Computed values

Within PBE, B2 MgLa [Pm-3m] (-2% biaxial strain in the (001) plane) is found to have a ρ_calc of 4.432 g cm⁻³, a nearest-neighbor distance averaged over all atoms of 3.413 Å, a min. Mg–1NN distance of 3.413 Å, a distance from Mg to its farthest first-shell neighbor of 3.413 Å and a (001) out-of-plane strain of 2.433 %.
Within PET-OMat-S (machine-learned potential), ThPd4Al8 [I4/mmm] is found to have an isotropic shear modulus μ (Hill approximation) of 64.60 GPa, a VRH Young's modulus of 164.6 GPa, a stiffness matrix element C11 of 226.0 GPa, a stiffness matrix element C12 of 76.42 GPa, a stiffness matrix element C13 of 69.17 GPa and a stiffness matrix element C33 of 212.0 GPa.